With rev-vdW-DF2, we obtain for N(CH3)2 on Co/Si-terminated CoSi(100) a shortest N–Si bond length between adsorbate and surface of 1.85 Å, a shortest N–Co bond length between adsorbate and surface of 2.08 Å, a carbon–hydrogen bond length in the adsorbate of 1.10 Å and a maximum C-N bond length within the adsorbate of 1.48 Å.
With HSE06, we obtain for Sn(Te) in monoclinic arsenic tritelluride (on the 4i site with 3 As neighbours at a mean 2.80 Å) (remark: a charge may not be stable; unreliable, as a larger cell changes the relaxation energy greatly; this method missed its lab check on levels) a Franck–Condon shift for hole capture at charge -1 of 0.33 eV and an average phonon energy for hole capture in charge state -1 of 7 meV.